First-principles data

TiSi31C32 in P-43m by hybrid DFT (HSE06) => calculated density 3.26 g/cm3, formation energy with respect to competing phases 40 meV/atom
LiYMgWN4 in Pna21 by DFT (r2SCAN) => shear elastic modulus 29 GPa, modulus of elasticity 77 GPa
ZnBe5Te6 in P3m1 by DFT (r2SCAN) => E<sub>f</sub> -0.46 eV/atom
CsBa<sub>2</sub>GaTe<sub>4</sub> in Pnma by r²SCAN+rVV10 => shear elastic modulus 10 GPa, modulus of elasticity 27 GPa
OsTc<sub>7</sub>N<sub>4</sub> in P-3m1 by DFT (r2SCAN) => E<sub>f</sub> -0.15 eV/atom
PbBrF in P4/nmm by DFT (r2SCAN) => static k value 53.7
Ba<sub>2</sub>ZrNbO<sub>6</sub> in Fm-3m by DFT (r2SCAN) => E<sub>f</sub> -3.34 eV/atom
SrNiO2 in Cmcm by r²SCAN+U => B<sub>0</sub> 111 GPa
Ag<sub>2</sub>MgGeO<sub>4</sub> in I-4 by DFT (r2SCAN) => V/N 13.7 Å³/atom
LiAuZn<sub>2</sub> in Fm-3m by DFT (r2SCAN) => shear elastic modulus 28 GPa, modulus of elasticity 76 GPa
Cr<sub>4</sub>CN<sub>3</sub> in P-6m2, (30-31) surface by DFT (r2SCAN) => surface formation energy 2.14 J/m2
Ta<sub>6</sub>Zn<sub>7</sub> in R-3m, (11-26) surface by DFT (r2SCAN) => surface formation energy 2.39 J/m2